DFT results

Calculations on W4Mo4Re3Si22 (#8) with r2SCAN yield a net spin moment of 0.00 μB/atom. Calculations on Li3Ta8Ir8Al3Sn5 (#25) with r2SCAN yield a net spin moment of 0.00 μB/atom. With r2SCAN, we obtain for cubic SrMoO3 (Pm-3m) a net spin moment of 0.00 μB/atom. With r2SCAN, we obtain for Co4GaGe3 (R3) a net spin moment of 0.38 μB/atom. Calculations on LiInSi2N4 (#7) with r2SCAN yield a net spin moment of 0.00 μB/atom. Calculations on BaLa7SbAs5S2 (#51) with r2SCAN+rVV10 yield a net spin moment of 0.00 μB/atom. With r2SCAN, we obtain for Li9Sr8MgGa8Al12Si2N31 (P1) a net spin moment of 0.00 μB/atom. With r2SCAN, we obtain for Pt63Bi (#225) (remark: the magnetic order is undecided) a net spin moment of 0.20 μB/atom. With r2SCAN+rVV10, we obtain for Be3ReO2(OH)N2 (#6) a net spin moment of 0.00 μB/atom. Calculations on Pd4Ag3Hg (#12) with r2SCAN yield a net spin moment of 0.00 μB/atom. Calculations on LiZnAsS4 (#82) with r2SCAN yield a net spin moment of 0.00 μB/atom. Calculations on Pt2Nb11N10 (#156) with r2SCAN yield a net spin moment of 0.02 μB/atom. With r2SCAN, we obtain for GdAg4Ir3(SO4)8 (#12) (remark: the magnetic order is undecided) a net spin moment of 0.15 μB/atom. Calculations on ordered Hf0.5Ti0.5TaMoPb (#65) with PBEsol yield a net spin moment of 0.00 μB/atom. With r2SCAN, we obtain for Ti2GeO6 (#72) a net spin moment of 0.00 μB/atom. Calculations on TlZn6Be6AuS14 (R3) with r2SCANh yield a net spin moment of 0.00 μB/atom.